DFT results

* intermetallic TiNbWAl (#99), at 5 GPa: vdW-DF3-opt2 N(E) within ~0.2 eV of E<sub>F</sub> 0.540 states/eV per atom, ⟨v<sub>F</sub>⟩ 2.879 10⁵ m/s
* rocksalt MgSe, -3% biaxial strain in the (001) plane, other dimensions held: WC calculated lowest direct bandgap 2.831 eV [expt.: unstrained MgSe (zinc blende, F-43m): band gap 4.05 eV (300 K)]
* AlIn<sub>3</sub>GeO<sub>8</sub> (#8): r2SCAN+rVV10 calculated lowest direct bandgap 2.135 eV
* CsRbLi<sub>2</sub>Hg<sub>2</sub>Se<sub>4</sub> (#35): r²SCAN formation energy -1.03 eV/atom